clean (110) surface of RuAl, surface Ru atom (bonded to 6 Al and 4 Ru, and to N of the adsorbate; 0.1 Å above the adsorbate-free surface's top heavy atom) beside intact adsorbed NH3, surface concentration Γ = 1.00 nm⁻² by r²SCAN ΔSCF on r²SCAN+rVV10 geometries (remark: its lab check passed, but had no case like this) -> core-level Ru 3d5/2 binding-energy shift (relative to the substrate's own line) 0.22 eV, initial-state part of the Ru 3d5/2 shift (relative to the substrate's own line) 0.35 eV, final-state (screening) part of the Ru 3d5/2 shift (relative to the substrate's own line) -0.13 eV